DFT results

Within r²SCAN and PBEsol+U, tetragonal Fe2Zn2OTe3 (#115) (remark: signs depend on the cell's orientation) is found to have a piezoelectric stress constant (e15) of 0.44 C/m² and a piezoelectric stress constant (e31) of -0.40 C/m².
Within r2SCAN, monoclinic YScO4 (#8) (remark: signs depend on the cell's orientation) is found to have a piezoelectric stress constant (e31) of 0.25 C/m², a piezoelectric stress constant (e32) of -0.15 C/m², a piezoelectric stress constant (e33) of 0.03 C/m² and a piezoelectric stress constant (e35) of -0.02 C/m².
cubic Zn4Se3S (#215) was studied in r2SCAN (remark: signs depend on the cell's orientation), where its piezoelectric stress constant (e14) equals -0.03 C/m².
LiHgPO4 (P-421m) was studied in r2SCAN (remark: signs depend on the cell's orientation), where its piezoelectric stress constant (e14) equals -0.18 C/m² and its piezoelectric stress constant (e36) equals -0.14 C/m².
Within r2SCAN, monoclinic In2Cu2SiS6 (#9) (remark: signs depend on the cell's orientation) is found to have a piezoelectric stress constant (e11) of -0.26 C/m², a piezoelectric stress constant (e12) of -0.18 C/m², a piezoelectric stress constant (e13) of -0.05 C/m², a piezoelectric stress constant (e15) of 0.04 C/m², a piezoelectric stress constant (e24) of 0.22 C/m² and a piezoelectric stress constant (e26) of -0.21 C/m².
Within PBEsol+U, triclinic Ti2FeMnO6 (#1) (remark: signs depend on the cell's orientation) is found to have a piezoelectric stress constant (e31) of 0.07 C/m², a piezoelectric stress constant (e32) of -0.04 C/m², a piezoelectric stress constant (e33) of 0.05 C/m², a piezoelectric stress constant (e34) of -0.01 C/m², a piezoelectric stress constant (e35) of -0.11 C/m² and a piezoelectric stress constant (e36) of -0.03 C/m².
Within r²SCAN+rVV10 and r²SCAN, orthorhombic C4H8ClLiO2 (#19) (remark: signs depend on the cell's orientation) is found to have a piezoelectric stress constant (e14) of 0.00 C/m², a piezoelectric stress constant (e25) of 0.00 C/m² and a piezoelectric stress constant (e36) of -0.01 C/m².
rhombohedral Ni5Sr6O15 (#155) was studied in r²SCAN+U and HSE06 (remark: signs depend on the cell's orientation), where its piezoelectric stress constant (e11) equals -0.13 C/m² and its piezoelectric stress constant (e14) equals -0.11 C/m².
triclinic rubidium hydrogen selenate (#1) was studied in r2SCAN (remark: signs depend on the cell's orientation), where its piezoelectric stress constant (e21) equals 0.05 C/m², its piezoelectric stress constant (e22) equals 0.11 C/m², its piezoelectric stress constant (e23) equals 0.00 C/m², its piezoelectric stress constant (e24) equals 0.00 C/m², its piezoelectric stress constant (e25) equals -0.10 C/m² and its piezoelectric stress constant (e26) equals 0.00 C/m².
Within r²SCAN+rVV10 and r²SCAN, HgIn4P4S (R3m) (remark: signs depend on the cell's orientation) is found to have a piezoelectric stress constant (e15) of -0.08 C/m², a piezoelectric stress constant (e22) of -0.07 C/m², a piezoelectric stress constant (e31) of 0.03 C/m² and a piezoelectric stress constant (e33) of 0.27 C/m².
Within r2SCAN, Al5As3S3 (Pmm2) (remark: signs depend on the cell's orientation) is found to have a piezoelectric stress constant (e15) of -0.13 C/m², a piezoelectric stress constant (e24) of -0.21 C/m², a piezoelectric stress constant (e31) of -0.02 C/m², a piezoelectric stress constant (e32) of -0.03 C/m² and a piezoelectric stress constant (e33) of 0.02 C/m².
Within r²SCAN+rVV10 and r²SCAN, tetragonal SnMg2SiAs4 (#82) (remark: signs depend on the cell's orientation) is found to have a piezoelectric stress constant (e14) of -0.12 C/m², a piezoelectric stress constant (e15) of 0.04 C/m², a piezoelectric stress constant (e31) of -0.02 C/m² and a piezoelectric stress constant (e36) of -0.12 C/m².